DFT results

At the HSE06 hybrid DFT level, ordered Zr0.25Hf0.75C (Pmmm, No. 47) shows a volume of 12.6 Å³/atom.
According to r2SCAN meta-GGA, YSc2InN4 (Pmmm) (+0.75% biaxial strain in the (010) plane) has a longest distance from Y to its first shell of neighbours of 2.352 Å and a strain normal to the (010) plane of -0.520 %.
At the DFT (PBEsol) level, Ru2Ni4AlGe5 (I4/mmm, No. 139) shows a bulk modulus of 186 GPa.
At the GW (G0W0@r2SCAN) level, ordered Sr0.5Ca0.5AlSiO4F (C2, No. 5) (biaxially strained by -1.5% in the (010) plane) shows a calculated band gap of 8.34 eV.